HSE predicts that YSc2InN4 (space group #25) (-1% biaxial strain parallel to (001)) has a calculated energy gap of 1.8 eV.

In experiments on FeS (P-62c), the band gap is 0.1 eV (p-type). PW91 predicts that hexagonal FeS (space group #194) (fixed FeSe cell) has a calculated energy gap of 0.0 eV.

GGA-PBEsol predicts that AlGaB2N4 (space group Amm2) (-2% uniaxial strain along [001]) has a calculated energy gap of 3.0 eV.

As measured, SiC (F-43m) has a band gap of 2.3 eV (β, sphalerite, 298 K). AM05 predicts that β-SiC has a calculated energy gap of 1.2 eV.